Crystal  Case  Method  Remark  Formation energy per atom relative to the bulk metal [eV]  Cluster binding energy per atom with respect to atoms in vacuum (> 0 if bound) [eV]
a 3-atom Ni cluster on Si(111), with one H on each top Si atom  lowest form found, including any reaction with the surface  r²SCAN+rVV10  this method missed its lab check; it reacts with the surface, and a lower structure may well be missing  0.89  3.96
3-atom Rh cluster on chlorinated monoclinic HfO2(-111), with 2.3 terminal Cl and 6.9 bridging Cl per nm²  most stable structure found, including reactions with the surface  r²SCAN+rVV10  this method missed its lab check; an atom lies within the surface; it reacts with the surface, and a lower structure may well be missing  1.64  4.15
Ti6 cluster on defective freestanding 1L-MoS$_2$, with 1 of every 16 top-face S atoms missing  lowest-energy structure found, unreacted with the surface  rev-vdW-DF2  the same calculation in r2SCAN+rVV10 missed its lab check; rests on an intact structure that is metastable against reacting with the surface; the flat form isn't level  1.02  4.36